Relaxed structures from a DFT study of a Ga vacancy near the interface of pseudomorphic Al0.25Ga0.75N on GaN(0001)

They can include metastable forms and reference structures, such as a clean host or a free molecule. Learned potentials proposed many of the starting structures, and made any amorphous part.

A periodic cell (Al20Ga139N160, charge +1), relaxed in r2SCAN:
319
Lattice="12.7344 0 0 0 11.0283 0 0 0 25.7721" pbc="T T T"
N 0.001 1.84 0.713
N 3.185 1.838 0.668
N 6.368 1.841 0.711
N 9.552 1.839 0.667
N 1.591 4.595 0.713
N 4.779 4.595 0.71
N 7.958 4.595 0.71
N 11.145 4.595 0.712
N 0.001 7.353 0.667
N 3.185 7.354 0.711
N 6.369 7.352 0.663
N 9.552 7.354 0.71
N 1.595 10.108 0.713
N 4.776 10.108 0.711
N 7.962 10.108 0.71
N 11.142 10.109 0.712
Ga 1.598 0.922 1.337
Ga 4.771 0.922 1.336
Ga 7.965 0.923 1.335
Ga 11.138 0.923 1.336
Ga 0.001 3.676 1.348
Ga 3.184 3.67 1.336
Ga 6.369 3.677 1.347
Ga 9.551 3.671 1.336
Ga 1.588 6.436 1.336
Ga 4.782 6.437 1.335
Ga 7.955 6.437 1.335
Ga 11.148 6.437 1.336
Ga 0.001 9.185 1.336
Ga 3.185 9.191 1.348
Ga 6.368 9.184 1.335
Ga 9.552 9.19 1.347
N 1.592 0.921 3.293
N 4.772 0.921 3.292
N 7.959 0.921 3.291
N 11.139 0.921 3.292
N 3.182 3.675 3.292
N 6.366 3.677 3.298
N 9.549 3.675 3.291
N 12.732 3.677 3.299
N 1.589 6.436 3.292
N 4.776 6.435 3.291
N 7.956 6.435 3.291
N 11.143 6.435 3.292
N 3.182 9.191 3.299
N 6.366 9.189 3.291
N 9.549 9.191 3.298
N 12.733 9.189 3.292
Ga 3.182 1.839 3.932
Ga 6.365 1.838 3.928
Ga 9.549 1.839 3.932
Ga 12.732 1.838 3.929
Ga 1.591 4.597 3.928
Ga 4.773 4.596 3.929
Ga 7.958 4.597 3.928
Ga 11.14 4.597 3.929
Ga 3.182 7.352 3.929
Ga 6.365 7.353 3.932
Ga 9.549 7.352 3.928
Ga 12.732 7.354 3.932
Ga 1.589 10.111 3.929
Ga 4.775 10.111 3.929
Ga 7.957 10.11 3.928
Ga 11.142 10.111 3.929
N 3.181 1.839 5.886
N 6.365 1.839 5.883
N 9.549 1.839 5.886
N 12.732 1.839 5.885
N 1.589 4.596 5.883
N 4.772 4.596 5.883
N 7.957 4.596 5.883
N 11.14 4.596 5.884
N 3.181 7.353 5.884
N 6.365 7.354 5.885
N 9.548 7.353 5.883
N 12.732 7.354 5.886
N 1.589 10.111 5.885
N 4.773 10.111 5.884
N 7.956 10.111 5.884
N 11.141 10.111 5.885
Ga 1.589 0.919 6.522
Ga 4.773 0.92 6.521
Ga 7.956 0.92 6.521
Ga 11.141 0.92 6.522
Ga 3.18 3.677 6.52
Ga 6.365 3.677 6.52
Ga 9.548 3.678 6.521
Ga 12.732 3.677 6.521
Ga 1.589 6.434 6.521
Ga 4.772 6.434 6.52
Ga 7.957 6.434 6.519
Ga 11.14 6.434 6.521
Ga 3.181 9.191 6.521
Ga 6.365 9.192 6.521
Ga 9.549 9.191 6.521
Ga 12.732 9.192 6.522
N 1.587 0.92 8.476
N 4.771 0.92 8.475
N 7.955 0.921 8.475
N 11.138 0.92 8.477
N 3.178 3.676 8.473
N 6.363 3.677 8.476
N 9.546 3.678 8.475
N 12.73 3.677 8.478
N 1.587 6.434 8.475
N 4.77 6.435 8.474
N 7.955 6.435 8.473
N 11.138 6.435 8.475
N 3.179 9.192 8.477
N 6.363 9.192 8.475
N 9.547 9.192 8.477
N 12.73 9.192 8.477
Ga 3.179 1.839 9.112
Ga 6.362 1.838 9.113
Ga 9.546 1.84 9.112
Ga 12.73 1.838 9.115
Ga 1.588 4.597 9.114
Ga 4.768 4.596 9.109
Ga 7.955 4.598 9.111
Ga 11.137 4.598 9.112
Ga 3.178 7.353 9.112
Ga 6.363 7.353 9.109
Ga 9.545 7.353 9.112
Ga 12.729 7.354 9.112
Ga 1.586 10.111 9.116
Ga 4.771 10.112 9.113
Ga 7.954 10.112 9.111
Ga 11.139 10.112 9.115
N 3.179 1.838 11.064
N 6.363 1.836 11.068
N 9.546 1.84 11.064
N 12.73 1.836 11.07
N 1.589 4.598 11.069
N 4.766 4.595 11.06
N 7.957 4.599 11.068
N 11.137 4.598 11.066
N 3.176 7.352 11.066
N 6.363 7.353 11.062
N 9.545 7.351 11.068
N 12.729 7.354 11.065
N 1.585 10.111 11.071
N 4.772 10.112 11.068
N 7.954 10.115 11.066
N 11.141 10.113 11.071
Ga 1.589 0.92 11.71
Ga 4.77 0.922 11.709
Ga 7.957 0.923 11.711
Ga 11.136 0.923 11.711
Ga 3.179 3.674 11.708
Ga 6.36 3.679 11.692
Ga 9.547 3.678 11.707
Ga 12.73 3.677 11.698
Ga 1.585 6.435 11.709
Ga 4.769 6.431 11.698
Ga 7.954 6.437 11.708
Ga 11.138 6.435 11.708
Ga 3.18 9.19 11.699
Ga 6.365 9.192 11.701
Ga 9.546 9.192 11.697
Ga 12.73 9.19 11.711
N 6.357 3.679 13.634
N 12.729 3.676 13.645
N 3.182 9.189 13.646
N 9.544 9.193 13.641
N 1.617 0.935 13.669
N 4.74 0.938 13.668
N 7.985 0.942 13.671
N 11.106 0.94 13.67
N 3.175 3.638 13.668
N 9.55 3.646 13.661
N 4.793 6.443 13.651
N 11.167 6.448 13.663
N 1.553 6.451 13.668
N 7.922 6.452 13.674
N 6.366 9.162 13.656
N 12.728 9.156 13.672
Al 3.178 1.836 14.272
Ga 6.362 1.845 14.286
Al 9.544 1.847 14.275
Ga 12.73 1.838 14.286
Ga 1.586 4.596 14.284
Ga 4.768 4.593 14.281
Ga 7.95 4.603 14.299
Ga 11.138 4.597 14.286
Ga 3.181 7.349 14.282
Ga 9.536 7.348 14.308
Al 6.352 7.352 14.263
Al 12.724 7.354 14.272
Ga 1.589 10.108 14.286
Ga 4.776 10.107 14.284
Ga 7.956 10.112 14.285
Ga 11.134 10.11 14.289
N 6.185 7.447 16.112
N 3.177 1.835 16.168
N 9.558 1.838 16.172
N 0.006 1.878 16.243
N 6.353 1.858 16.243
N 7.92 4.376 16.186
N 1.558 4.575 16.242
N 4.792 4.571 16.24
N 11.182 4.576 16.244
N 0.015 7.355 16.171
N 3.165 7.382 16.24
N 9.736 7.493 16.196
N 1.625 10.091 16.243
N 4.743 10.097 16.241
N 7.994 10.102 16.244
N 11.127 10.119 16.245
Ga 7.964 0.934 16.849
Al 0.003 3.675 16.847
Al 3.187 9.186 16.845
Ga 1.597 0.92 16.851
Ga 4.759 0.923 16.855
Ga 11.148 0.938 16.858
Ga 3.176 3.664 16.85
Al 6.343 3.671 16.857
Ga 9.557 3.69 16.86
Ga 1.587 6.422 16.859
Ga 4.786 6.418 16.859
Ga 11.144 6.423 16.865
Ga 0.002 9.186 16.851
Ga 6.389 9.182 16.859
Al 9.555 9.216 16.86
N 0.002 3.677 18.739
N 6.359 3.673 18.744
N 3.185 9.189 18.735
N 9.557 9.204 18.747
N 1.625 0.938 18.806
N 4.739 0.941 18.808
N 7.993 0.943 18.806
N 11.115 0.943 18.81
N 3.182 3.638 18.806
N 9.56 3.636 18.81
N 1.561 6.449 18.809
N 4.8 6.449 18.808
N 11.189 6.449 18.814
N 0.003 9.153 18.806
N 6.368 9.165 18.808
N 7.94 6.455 18.997
Ga 0.005 1.847 19.416
Al 3.182 1.839 19.413
Ga 6.367 1.842 19.414
Al 9.554 1.838 19.413
Ga 1.587 4.59 19.417
Ga 4.777 4.591 19.417
Ga 7.956 4.587 19.384
Ga 11.153 4.591 19.419
Al 0.008 7.355 19.414
Ga 3.181 7.36 19.414
Al 6.353 7.364 19.387
Ga 9.565 7.366 19.389
Ga 1.6 10.107 19.412
Ga 4.767 10.11 19.412
Ga 7.967 10.112 19.416
Ga 11.145 10.112 19.416
N 3.185 1.838 21.301
N 9.555 1.837 21.301
N 0.007 7.354 21.302
N 6.365 7.356 21.299
N 0.004 1.877 21.372
N 6.367 1.873 21.37
N 1.561 4.577 21.372
N 4.807 4.575 21.371
N 7.93 4.569 21.372
N 11.18 4.576 21.374
N 3.185 7.391 21.37
N 9.565 7.395 21.376
N 1.628 10.091 21.368
N 4.744 10.091 21.369
N 7.995 10.094 21.371
N 11.117 10.095 21.371
Ga 1.601 0.922 21.975
Ga 4.769 0.923 21.974
Ga 7.968 0.926 21.975
Ga 11.141 0.925 21.976
Al 0.005 3.675 21.978
Ga 3.183 3.667 21.976
Al 6.365 3.672 21.97
Ga 9.556 3.667 21.972
Ga 1.589 6.437 21.976
Ga 4.779 6.434 21.971
Ga 7.958 6.437 21.955
Ga 11.158 6.437 21.974
Ga 0.005 9.184 21.975
Al 3.186 9.191 21.974
Ga 6.37 9.19 21.97
Al 9.557 9.198 21.972
N 1.628 0.939 23.931
N 4.742 0.939 23.93
N 7.996 0.94 23.93
N 11.11 0.94 23.931
N 3.185 3.636 23.931
N 9.552 3.637 23.929
N 0.002 3.676 23.869
N 6.37 3.676 23.864
N 1.56 6.453 23.931
N 4.812 6.454 23.928
N 7.928 6.453 23.92
N 11.18 6.454 23.93
N 0.003 9.151 23.93
N 3.185 9.191 23.866
N 6.369 9.15 23.927
N 9.554 9.191 23.866
Ga 0.003 1.842 24.533
Al 3.185 1.838 24.541
Ga 6.369 1.842 24.531
Al 9.553 1.837 24.54
Ga 1.59 4.594 24.533
Ga 4.781 4.593 24.53
Ga 7.957 4.595 24.528
Ga 11.149 4.593 24.531
Al 0.004 7.354 24.541
Ga 3.185 7.358 24.531
Al 6.371 7.352 24.535
Ga 9.552 7.356 24.528
Ga 1.598 10.108 24.533
Ga 4.772 10.108 24.531
Ga 7.965 10.107 24.53
Ga 11.143 10.108 24.532

A periodic cell (Al20Ga139N160, charge +2, net moment 1 μB), relaxed in r2SCAN:
319
Lattice="12.7344 0 0 0 11.0283 0 0 0 25.7721" pbc="T T T"
N 0.013 1.846 0.717
N 3.197 1.845 0.671
N 9.562 1.848 0.666
N 6.379 1.851 0.71
N 1.604 4.6 0.717
N 4.793 4.602 0.705
N 7.969 4.603 0.708
N 11.154 4.6 0.71
N 0.013 7.357 0.672
N 3.2 7.359 0.714
N 6.381 7.358 0.665
N 9.561 7.36 0.712
N 1.608 10.114 0.72
N 4.789 10.114 0.713
N 7.971 10.115 0.712
N 11.152 10.115 0.718
Ga 1.609 0.928 1.345
Ga 4.784 0.928 1.341
Ga 7.975 0.929 1.339
Ga 11.147 0.929 1.342
Ga 3.198 3.677 1.341
Ga 9.561 3.678 1.342
Ga 1.6 6.442 1.344
Ga 4.795 6.441 1.343
Ga 7.965 6.442 1.344
Ga 11.158 6.441 1.341
Ga 0.011 9.19 1.344
Ga 6.38 9.189 1.344
Ga 0.011 3.682 1.353
Ga 6.379 3.685 1.353
Ga 3.198 9.195 1.356
Ga 9.561 9.196 1.355
N 1.599 0.921 3.298
N 4.78 0.919 3.296
N 7.966 0.919 3.295
N 11.145 0.921 3.296
N 0.004 3.677 3.302
N 3.191 3.676 3.296
N 6.373 3.679 3.305
N 9.554 3.676 3.296
N 1.597 6.436 3.298
N 4.784 6.435 3.299
N 7.961 6.436 3.299
N 11.148 6.435 3.297
N 0.005 9.189 3.297
N 3.191 9.19 3.308
N 6.373 9.187 3.299
N 9.554 9.19 3.306
Ga 0.004 1.838 3.932
Ga 3.189 1.838 3.933
Ga 6.373 1.837 3.928
Ga 9.555 1.838 3.934
Ga 1.597 4.596 3.93
Ga 4.779 4.597 3.935
Ga 7.965 4.597 3.935
Ga 11.147 4.596 3.93
Ga 0.004 7.353 3.935
Ga 3.189 7.35 3.936
Ga 6.372 7.352 3.941
Ga 9.555 7.351 3.935
Ga 1.595 10.11 3.932
Ga 4.783 10.109 3.935
Ga 7.962 10.109 3.935
Ga 11.148 10.11 3.931
N 3.181 1.832 5.889
N 6.367 1.832 5.886
N 9.55 1.832 5.89
N 12.732 1.833 5.889
N 1.588 4.59 5.888
N 4.773 4.594 5.896
N 7.959 4.594 5.896
N 11.141 4.591 5.888
N 3.183 7.344 5.898
N 6.365 7.347 5.903
N 9.546 7.345 5.897
N 12.731 7.348 5.891
N 1.588 10.104 5.89
N 4.778 10.102 5.897
N 7.955 10.102 5.896
N 11.142 10.104 5.889
Ga 1.587 0.913 6.519
Ga 4.773 0.915 6.515
Ga 7.958 0.914 6.518
Ga 11.142 0.912 6.521
Ga 3.177 3.67 6.516
Ga 6.365 3.669 6.515
Ga 9.553 3.67 6.518
Ga 12.73 3.67 6.521
Ga 1.585 6.426 6.519
Ga 4.774 6.429 6.532
Ga 7.955 6.429 6.532
Ga 11.141 6.426 6.519
Ga 3.178 9.186 6.518
Ga 6.366 9.183 6.533
Ga 9.551 9.185 6.52
Ga 12.73 9.184 6.523
N 1.581 0.908 8.479
N 4.766 0.911 8.476
N 7.953 0.909 8.478
N 11.136 0.904 8.482
N 3.169 3.665 8.476
N 6.359 3.661 8.477
N 9.549 3.665 8.477
N 12.723 3.666 8.484
N 1.575 6.422 8.482
N 4.77 6.427 8.51
N 7.945 6.426 8.508
N 11.133 6.422 8.479
N 3.17 9.182 8.482
N 6.361 9.174 8.513
N 9.546 9.18 8.483
N 12.723 9.177 8.487
Ga 3.17 1.826 9.101
Ga 6.36 1.821 9.104
Ga 9.548 1.827 9.104
Ga 12.724 1.827 9.11
Ga 1.579 4.584 9.109
Ga 4.762 4.57 9.093
Ga 7.955 4.57 9.096
Ga 11.134 4.589 9.116
Ga 3.157 7.345 9.098
Ga 6.359 7.339 9.137
Ga 9.553 7.345 9.105
Ga 12.718 7.34 9.116
Ga 1.575 10.101 9.109
Ga 4.757 10.106 9.097
Ga 7.965 10.105 9.106
Ga 11.135 10.098 9.119
N 3.164 1.819 11.063
N 6.355 1.813 11.066
N 9.547 1.82 11.062
N 12.719 1.821 11.072
N 1.575 4.583 11.074
N 4.751 4.558 11.057
N 7.953 4.555 11.055
N 11.127 4.594 11.082
N 3.139 7.341 11.066
N 9.549 7.34 11.071
N 12.704 7.336 11.084
N 1.569 10.094 11.074
N 4.748 10.106 11.064
N 7.967 10.105 11.077
N 11.125 10.087 11.088
N 6.351 7.333 11.204
Ga 4.686 6.376 11.638
Ga 6.356 9.251 11.648
Ga 1.573 0.903 11.702
Ga 4.755 0.918 11.699
Ga 7.958 0.922 11.703
Ga 11.13 0.9 11.707
Ga 3.153 3.646 11.697
Ga 9.55 3.648 11.709
Ga 6.355 3.651 11.685
Ga 12.714 3.659 11.696
Ga 1.549 6.415 11.708
Ga 8.014 6.365 11.662
Ga 11.121 6.422 11.738
Ga 3.158 9.181 11.689
Ga 9.544 9.164 11.723
Ga 12.717 9.172 11.714
N 6.341 3.654 13.623
N 12.712 3.661 13.649
Al 6.345 7.323 13.645
N 3.168 9.171 13.648
N 1.606 0.914 13.667
N 4.729 0.913 13.667
N 7.979 0.925 13.669
N 11.1 0.905 13.67
N 3.159 3.619 13.665
N 9.545 3.618 13.656
N 1.519 6.435 13.681
N 4.75 6.419 13.653
N 7.915 6.396 13.658
N 11.1 6.451 13.732
N 9.525 9.137 13.7
N 12.716 9.132 13.681
N 6.357 9.16 13.665
Ga 4.76 4.555 14.249
Al 3.164 1.813 14.255
Ga 6.353 1.826 14.279
Al 9.55 1.826 14.269
Ga 12.718 1.819 14.28
Ga 7.94 4.54 14.343
Ga 1.567 4.572 14.277
Ga 11.117 4.573 14.292
Ga 3.14 7.339 14.259
Al 12.685 7.337 14.289
Ga 1.57 10.093 14.283
Ga 4.753 10.093 14.265
Ga 7.959 10.111 14.274
Ga 11.129 10.086 14.294
Ga 9.449 7.306 14.371
N 3.171 1.803 16.155
N 6.334 1.835 16.238
N 9.587 1.802 16.159
N 0.003 1.853 16.24
N 7.925 4.404 16.201
N 4.791 4.542 16.212
N 1.553 4.561 16.24
N 11.173 4.564 16.248
N 12.665 7.335 16.188
N 3.162 7.369 16.229
N 4.756 10.038 16.233
N 1.625 10.062 16.245
N 8.007 10.117 16.235
N 11.107 10.055 16.253
N 9.358 7.342 16.492
Ga 7.984 0.992 16.839
Ga 3.145 3.612 16.844
Al 6.398 3.666 16.815
Ga 9.527 3.668 16.814
Al 12.724 3.654 16.846
Ga 1.584 0.896 16.852
Ga 4.752 0.929 16.852
Ga 11.147 0.906 16.854
Ga 4.494 6.238 16.936
Ga 1.508 6.41 16.853
Ga 11.103 6.377 16.915
Al 3.178 9.173 16.857
Al 9.544 9.24 16.907
Ga 12.729 9.168 16.867
Ga 6.412 9.456 16.951
N 8.071 7.031 17.133
N 8.066 6.65 18.528
N 0.025 3.684 18.734
N 6.383 3.7 18.71
N 3.204 9.198 18.736
N 1.643 0.943 18.802
N 4.755 0.95 18.801
N 8.01 0.965 18.794
N 11.136 0.957 18.807
N 3.205 3.648 18.793
N 9.591 3.651 18.781
N 1.593 6.46 18.8
N 4.851 6.468 18.767
N 11.226 6.457 18.839
N 0.022 9.16 18.816
N 6.385 9.205 18.811
N 9.589 9.254 18.771
Ga 8.001 4.609 19.283
Al 6.413 7.397 19.334
Al 3.195 1.847 19.418
Ga 0.023 1.858 19.422
Ga 6.388 1.864 19.41
Al 9.578 1.86 19.409
Ga 1.603 4.595 19.422
Ga 4.811 4.573 19.424
Ga 11.178 4.59 19.428
Al 0.042 7.365 19.433
Ga 3.193 7.387 19.435
Ga 9.659 7.429 19.43
Ga 1.612 10.12 19.426
Ga 4.758 10.137 19.444
Ga 11.184 10.147 19.442
Ga 8.014 10.157 19.455
N 6.412 7.361 21.217
N 3.206 1.852 21.297
N 9.57 1.857 21.291
N 7.95 4.627 21.267
N 0.033 7.367 21.31
N 0.024 1.889 21.37
N 6.389 1.898 21.356
N 1.583 4.589 21.368
N 4.828 4.595 21.354
N 11.202 4.589 21.371
N 3.216 7.403 21.365
N 9.579 7.412 21.357
N 1.651 10.102 21.372
N 4.766 10.104 21.375
N 8.014 10.112 21.381
N 11.139 10.11 21.383
Al 6.402 3.705 21.945
Ga 1.62 0.936 21.987
Ga 4.793 0.945 21.986
Ga 11.157 0.946 21.988
Ga 7.987 0.951 21.987
Al 0.023 3.686 21.986
Ga 3.204 3.68 21.984
Ga 9.564 3.695 21.953
Ga 1.612 6.445 21.991
Ga 11.181 6.447 21.984
Ga 4.822 6.454 21.962
Ga 7.982 6.455 21.96
Ga 0.026 9.198 21.995
Al 3.204 9.205 21.991
Ga 6.393 9.19 21.969
Al 9.579 9.213 21.989
N 6.394 3.695 23.837
N 1.646 0.95 23.933
N 4.762 0.951 23.929
N 8.01 0.952 23.93
N 11.124 0.954 23.934
N 3.206 3.648 23.928
N 0.02 3.688 23.87
N 9.56 3.653 23.907
N 1.58 6.463 23.933
N 4.838 6.468 23.909
N 7.943 6.467 23.906
N 11.196 6.466 23.928
N 0.02 9.162 23.939
N 3.203 9.2 23.871
N 6.386 9.154 23.915
N 9.569 9.202 23.869
Al 3.203 1.849 24.55
Ga 0.018 1.854 24.544
Ga 6.386 1.862 24.534
Al 9.566 1.855 24.543
Ga 1.607 4.602 24.544
Ga 4.805 4.605 24.528
Ga 7.973 4.608 24.533
Ga 11.161 4.602 24.534
Ga 3.208 7.366 24.54
Al 6.389 7.362 24.544
Ga 9.569 7.368 24.538
Ga 1.615 10.118 24.547
Ga 4.792 10.116 24.538
Ga 7.979 10.118 24.537
Ga 11.156 10.12 24.544
Al 0.02 7.362 24.551

A periodic cell (Al20Ga139N160, charge +3), relaxed in r2SCAN:
319
Lattice="12.7344 0 0 0 11.0283 0 0 0 25.7721" pbc="T T T"
N 0.012 1.838 0.72
N 3.197 1.838 0.675
N 6.379 1.841 0.72
N 9.561 1.838 0.675
N 1.603 4.593 0.72
N 4.79 4.596 0.713
N 7.968 4.597 0.713
N 11.155 4.594 0.718
N 0.012 7.35 0.673
N 6.382 7.35 0.664
N 3.2 7.352 0.715
N 9.56 7.352 0.713
N 1.608 10.107 0.722
N 4.789 10.105 0.714
N 7.971 10.106 0.712
N 11.151 10.106 0.719
Ga 4.781 0.919 1.349
Ga 7.975 0.919 1.35
Ga 3.197 3.67 1.35
Ga 1.6 6.436 1.35
Ga 11.158 6.436 1.35
Ga 0.011 9.183 1.349
Ga 6.379 9.181 1.35
Ga 1.609 0.921 1.351
Ga 11.148 0.921 1.35
Ga 0.011 3.675 1.361
Ga 6.378 3.678 1.361
Ga 9.56 3.67 1.35
Ga 4.795 6.436 1.351
Ga 7.965 6.436 1.352
Ga 3.197 9.188 1.362
Ga 9.56 9.188 1.361
N 1.598 0.917 3.301
N 4.779 0.914 3.3
N 7.966 0.914 3.3
N 11.145 0.917 3.3
N 0.004 3.674 3.307
N 3.191 3.672 3.301
N 6.372 3.675 3.309
N 9.553 3.672 3.301
N 1.596 6.433 3.301
N 4.784 6.433 3.303
N 7.96 6.432 3.303
N 11.147 6.433 3.3
N 0.004 9.185 3.299
N 3.19 9.186 3.31
N 6.373 9.182 3.302
N 9.554 9.186 3.309
Ga 0.004 1.834 3.936
Ga 3.188 1.835 3.937
Ga 6.372 1.833 3.933
Ga 9.555 1.834 3.938
Ga 1.596 4.593 3.935
Ga 4.779 4.595 3.94
Ga 7.965 4.594 3.941
Ga 11.146 4.593 3.935
Ga 0.004 7.35 3.938
Ga 3.189 7.347 3.94
Ga 6.372 7.349 3.947
Ga 9.554 7.348 3.941
Ga 1.595 10.106 3.935
Ga 4.783 10.105 3.94
Ga 7.961 10.105 3.94
Ga 11.148 10.107 3.935
N 3.181 1.833 5.892
N 6.366 1.833 5.889
N 9.55 1.833 5.893
N 12.731 1.833 5.892
N 1.588 4.59 5.891
N 4.772 4.595 5.9
N 7.958 4.595 5.9
N 11.141 4.591 5.89
N 3.184 7.344 5.901
N 6.365 7.348 5.908
N 9.545 7.345 5.901
N 12.731 7.348 5.893
N 1.588 10.104 5.892
N 4.778 10.102 5.901
N 7.954 10.102 5.901
N 11.141 10.104 5.892
Ga 1.587 0.914 6.519
Ga 4.773 0.916 6.516
Ga 7.957 0.916 6.518
Ga 11.141 0.913 6.522
Ga 3.176 3.671 6.516
Ga 6.365 3.669 6.516
Ga 9.553 3.671 6.519
Ga 12.73 3.671 6.522
Ga 1.584 6.426 6.52
Ga 4.774 6.43 6.534
Ga 7.954 6.43 6.535
Ga 11.141 6.426 6.52
Ga 3.178 9.187 6.518
Ga 6.366 9.183 6.536
Ga 9.551 9.186 6.521
Ga 12.73 9.185 6.523
N 1.58 0.912 8.48
N 4.766 0.915 8.477
N 7.953 0.914 8.48
N 11.136 0.909 8.483
N 3.168 3.669 8.477
N 6.358 3.665 8.478
N 9.549 3.669 8.479
N 12.722 3.671 8.486
N 1.575 6.425 8.482
N 4.771 6.431 8.516
N 7.944 6.43 8.515
N 11.133 6.425 8.481
N 3.169 9.186 8.482
N 6.361 9.177 8.519
N 9.546 9.184 8.485
N 12.723 9.181 8.487
Ga 3.169 1.83 9.098
Ga 6.359 1.826 9.102
Ga 9.548 1.832 9.102
Ga 12.724 1.832 9.107
Ga 1.579 4.588 9.106
Ga 4.762 4.572 9.091
Ga 7.954 4.572 9.093
Ga 11.133 4.592 9.113
Ga 3.156 7.35 9.094
Ga 6.358 7.344 9.137
Ga 9.554 7.35 9.101
Ga 12.718 7.344 9.111
Ga 1.575 10.106 9.105
Ga 4.755 10.112 9.094
Ga 7.965 10.112 9.101
Ga 11.136 10.104 9.114
N 3.162 1.827 11.062
N 6.355 1.822 11.067
N 9.546 1.829 11.063
N 12.718 1.829 11.072
N 1.574 4.59 11.074
N 4.751 4.562 11.056
N 7.953 4.56 11.055
N 11.126 4.6 11.083
N 3.138 7.349 11.064
N 9.551 7.349 11.07
N 12.705 7.344 11.082
N 1.569 10.102 11.072
N 4.745 10.117 11.063
N 7.968 10.116 11.075
N 11.127 10.098 11.086
N 6.35 7.341 11.232
Ga 4.677 6.378 11.631
Ga 8.02 6.368 11.65
Ga 6.355 9.269 11.639
Ga 1.572 0.911 11.695
Ga 4.753 0.929 11.692
Ga 7.958 0.933 11.698
Ga 11.131 0.91 11.7
Ga 3.151 3.653 11.691
Ga 6.355 3.659 11.682
Ga 9.55 3.655 11.707
Ga 12.714 3.667 11.691
Ga 1.549 6.422 11.701
Ga 11.126 6.428 11.727
Ga 3.156 9.189 11.681
Ga 9.545 9.177 11.708
Ga 12.719 9.181 11.705
N 6.343 3.666 13.626
N 12.711 3.672 13.649
Al 6.343 7.336 13.59
N 3.166 9.181 13.643
N 1.604 0.925 13.664
N 4.729 0.927 13.664
N 7.979 0.937 13.67
N 11.099 0.92 13.669
N 3.158 3.63 13.663
N 9.54 3.631 13.66
N 1.52 6.445 13.678
N 4.749 6.426 13.651
N 7.916 6.408 13.65
N 11.105 6.461 13.729
N 12.717 9.143 13.676
N 6.355 9.174 13.661
N 9.526 9.157 13.691
Al 3.161 1.825 14.246
Ga 4.759 4.565 14.242
Ga 3.143 7.348 14.246
Ga 4.749 10.106 14.247
Ga 6.352 1.837 14.27
Al 9.549 1.837 14.263
Ga 12.719 1.83 14.27
Ga 1.567 4.583 14.269
Ga 7.937 4.56 14.336
Ga 11.116 4.583 14.283
Ga 9.456 7.325 14.321
Al 12.691 7.349 14.276
Ga 1.57 10.104 14.272
Ga 7.954 10.121 14.258
Ga 11.135 10.101 14.275
N 3.163 1.817 16.15
N 9.584 1.822 16.162
N 0.004 1.867 16.235
N 6.337 1.851 16.239
N 4.79 4.544 16.214
N 7.92 4.455 16.208
N 1.55 4.572 16.238
N 12.676 7.349 16.18
N 3.163 7.381 16.221
N 1.623 10.073 16.238
N 4.737 10.069 16.22
N 8.004 10.124 16.233
N 11.117 10.073 16.24
N 11.165 4.577 16.251
N 9.373 7.356 16.455
Ga 1.582 0.905 16.845
Ga 11.153 0.924 16.842
Ga 4.74 0.953 16.838
Ga 7.984 1.007 16.834
Ga 3.139 3.621 16.838
Al 6.4 3.681 16.808
Ga 9.515 3.689 16.806
Al 12.724 3.662 16.841
Ga 1.517 6.419 16.844
Al 3.172 9.184 16.847
Ga 4.482 6.24 16.919
Ga 11.146 6.385 16.908
Ga 0.002 9.18 16.858
Al 9.562 9.29 16.892
Ga 6.383 9.526 16.937
N 8.136 7.065 17.082
N 8.092 6.887 18.351
N 0.022 3.682 18.732
N 6.369 3.674 18.718
N 3.201 9.192 18.728
N 1.642 0.94 18.798
N 4.74 0.941 18.791
N 11.15 0.949 18.797
N 8.01 0.96 18.795
N 3.203 3.644 18.791
N 9.597 3.631 18.789
N 11.243 6.444 18.832
N 1.596 6.454 18.794
N 4.845 6.454 18.754
N 0.027 9.153 18.809
N 6.374 9.214 18.791
N 9.601 9.265 18.756
Al 6.361 7.415 19.313
Al 3.186 1.844 19.42
Ga 6.36 1.81 19.42
Al 9.601 1.815 19.414
Ga 0.031 1.856 19.424
Ga 1.602 4.592 19.422
Ga 4.796 4.568 19.434
Ga 11.188 4.583 19.441
Al 0.057 7.363 19.434
Ga 3.185 7.384 19.433
Ga 9.716 7.446 19.417
Ga 1.613 10.118 19.425
Ga 4.74 10.133 19.444
Ga 11.203 10.146 19.442
Ga 7.981 4.289 19.47
Ga 8.014 10.149 19.452
N 6.421 7.345 21.187
N 3.205 1.842 21.297
N 9.572 1.841 21.293
N 7.948 4.58 21.338
N 0.034 7.357 21.307
N 9.576 7.396 21.332
N 0.024 1.88 21.37
N 6.385 1.88 21.36
N 1.582 4.58 21.365
N 4.829 4.582 21.359
N 11.2 4.577 21.377
N 3.219 7.392 21.36
N 1.651 10.093 21.368
N 4.765 10.09 21.37
N 8.015 10.1 21.372
N 11.14 10.097 21.378
Ga 1.619 0.925 21.993
Ga 4.783 0.928 21.997
Ga 7.987 0.935 21.997
Ga 11.164 0.929 21.998
Al 0.029 3.675 21.994
Ga 3.197 3.669 21.992
Al 6.37 3.674 21.993
Ga 9.597 3.662 22.002
Ga 1.614 6.435 21.997
Ga 4.821 6.444 21.964
Ga 11.185 6.437 21.99
Ga 7.982 6.45 21.959
Ga 0.03 9.187 22
Al 3.203 9.194 21.994
Ga 6.394 9.179 21.968
Al 9.579 9.202 21.987
N 1.645 0.94 23.934
N 4.76 0.939 23.933
N 8.01 0.94 23.933
N 11.124 0.942 23.936
N 3.204 3.638 23.931
N 9.565 3.638 23.931
N 0.019 3.678 23.873
N 6.387 3.678 23.863
N 1.58 6.454 23.934
N 4.839 6.458 23.906
N 7.943 6.454 23.896
N 11.194 6.456 23.927
N 6.386 9.141 23.908
N 0.02 9.152 23.938
N 3.202 9.19 23.869
N 9.569 9.188 23.863
Ga 4.797 4.598 24.544
Ga 7.971 4.597 24.546
Ga 3.208 7.358 24.545
Al 6.389 7.351 24.547
Ga 9.568 7.358 24.544
Ga 4.791 10.103 24.544
Ga 7.98 10.104 24.542
Ga 0.019 1.844 24.552
Al 3.201 1.839 24.558
Ga 6.384 1.843 24.553
Al 9.567 1.837 24.561
Ga 1.607 4.593 24.553
Ga 11.167 4.595 24.551
Al 0.02 7.354 24.557
Ga 1.615 10.109 24.553
Ga 11.156 10.108 24.55
